[DFT (r2SCAN)] W_Ga-H complex near the a-HfO2/a-InGaZnO4 interface, 1.4 Å into the amorphous InGaZnO4 from interface 1 (remark: one site in one model; includes a wider rearrangement of the stack; not checked against measurements): detachment energy of hydrogen as a free atom, with the charge state staying at +3 = 2.27 eV
[HISS] vacant O site with H introduced at the defect near the boundary between SiO2 and (001)-oriented Si, 0.5 Å into the amorphous SiO2 from interface 1 (remark: one site in one model; the passivant doesn't stay bonded at the defect; its rebonding leaves an atom further out short of a bond; not checked against measurements): detachment energy of hydrogen as a free atom, with the charge state staying at +2 = 1.28 eV
[HISS] Ge on Ga's site with added H near the interface of Al2O3 on GaN(0001), 3.5 Å into the GaN from interface 1, the Ga face, (0001), of GaN against Al2O3 (remark: one site in one model; the passivant doesn't stay bonded at the defect; its depth differs with its charge; not checked against measurements): E_bind(H) (relative to the isolated atom, ε_F at the VBM of GaN, positive if exothermic) = 4.51 eV, energy released on binding a free H atom with the Fermi level in the middle of the GaN band gap = 2.48 eV
[hybrid DFT (HSE06)] substitutional carbon on the oxygen site with additional hydrogen in the vicinity of the amorphous Al2O3/bixbyite In2O3(001) interface, 0.4 Å into the amorphous Al2O3 from interface 1 (remark: one site in one model; the defect moves or rebonds away from this site; the passivant doesn't stay bonded at the defect; includes a wider rearrangement of the stack; an unsure charge correction; its depth differs with its charge; not checked against measurements): detachment energy of hydrogen as a free atom, with the charge state staying at +6 = 3.30 eV
[DFT (r2SCAN)] Si on Ga's site with added H near the interface of amorphous Al2O3 on β-Ga2O3(-201), 2.3 Å into the β-Ga2O3 from interface 1 (remark: one site in one model; its depth differs with its charge; not checked against measurements): binding energy (positive if bound) relative to a free H atom (Fermi level at the VBM of β-Ga2O3) = 4.47 eV, binding energy (positive if bound) relative to a free H atom (Fermi level at mid-gap of β-Ga2O3) = 2.96 eV, binding energy (positive if bound) relative to a free H atom (Fermi level at the CBM of β-Ga2O3) = 1.45 eV
[HISS] N_O-H complex near the a-Al2O3/a-InGaZnO4 interface, 6.6 Å into the amorphous InGaZnO4 from interface 2 (remark: one site in one model; includes a wider rearrangement of the stack; the passivant doesn't stay bonded at the defect; not checked against measurements): detachment energy of hydrogen as a free atom when the Fermi level lies at the conduction band edge of amorphous InGaZnO4 = 3.01 eV
[DFT (r2SCAN)] W on Ga's site with added H near the interface of amorphous SiO2 on amorphous InGaZnO4, 0.3 Å into the amorphous InGaZnO4 from interface 1 (remark: one site in one model; the passivant doesn't stay bonded at the defect; its depth differs with its charge; not checked against measurements): detachment energy of hydrogen as a free atom, with the charge state staying at +3 = 3.67 eV, detachment energy of hydrogen as a free atom, with the charge state staying at +2 = 3.14 eV, detachment energy of hydrogen as a free atom when the Fermi level lies at the conduction band edge of amorphous InGaZnO4 = 3.29 eV
[HISS] an O vacancy with added H near the interface of amorphous Hf0.5Zr0.5O2 on amorphous SiO2, 0.3 Å into the amorphous Hf0.5Zr0.5O2 from interface 1 (remark: one site in one model; a lower structure may be missing; the passivant doesn't stay bonded at the defect; includes a wider rearrangement of the stack; not checked against measurements): detachment energy of hydrogen as a free atom, with the charge state staying at +2 = 0.29 eV, binding energy with respect to atomic H (positive = exothermic binding) at E_F = E_V of amorphous Hf0.5Zr0.5O2 = 5.81 eV, E_bind of H (isolated-atom reference, positive = stable against loss of the atom), E_F at mid-gap of amorphous Hf0.5Zr0.5O2 = 2.76 eV
[DFT (r2SCAN)] (V_O + H) near the interface of GaN(1-100) with overlying SiO2, 0.7 Å into the amorphous SiO2 from interface 1 (remark: one site in one model; not checked against measurements): detachment energy of hydrogen as a free atom, with the charge state staying at +1 = 3.57 eV, E_bind(H) (relative to the isolated atom, ε_F at the VBM of GaN, positive if exothermic) = 3.57 eV, energy released on binding a free H atom with the Fermi level in the middle of the GaN band gap = 3.05 eV, H removal energy referenced to the free atom at E_F = E_v + E_g of GaN (positive if bound) = 1.87 eV
[DFT (r2SCAN)] an In dangling bond (backed by two P and one O) with added H near the interface of HfO2 on In-terminated InP(001), 1.0 Å into the InP from interface 2, the lower cation-terminated (001) face of InP against HfO2 (remark: one site in one model; a lower structure may be missing; not checked against measurements): energy released on binding a free H atom with the Fermi level in the middle of the InP band gap = 1.42 eV, H removal energy referenced to the free atom at E_F = E_v + E_g of InP (positive if bound) = 1.92 eV
[HISS] C dangling bond (backed by three C) with added H near the interface of SiO2 on diamond(111), 0.9 Å into the diamond from interface 2 (remark: one site in one model; a lower structure may be missing; not checked against measurements): detachment energy of hydrogen as a free atom, with the charge state staying at 0 = 4.53 eV, binding energy (positive if bound) relative to a free H atom (Fermi level at the VBM of diamond) = 4.40 eV, binding energy (positive if bound) relative to a free H atom (Fermi level at mid-gap of diamond) = 4.53 eV, binding energy (positive if bound) relative to a free H atom (Fermi level at the CBM of diamond) = 2.25 eV
[hybrid DFT (HSE06)] N dangling-bond site backed by two Si with H added, close to the Si3N4/polar-GaN interfaces, 5.3 Å into the amorphous Si3N4 from interface 1, the Ga face, (0001), of GaN against Si3N4 (remark: one site in one model; a lower structure may be missing; a form with H as a separate proton is probably lower; not checked against measurements): detachment energy of hydrogen as a free atom, with the charge state staying at 0 = 4.46 eV, E_bind(H) (relative to the isolated atom, ε_F at the VBM of GaN, positive if exothermic) = 2.64 eV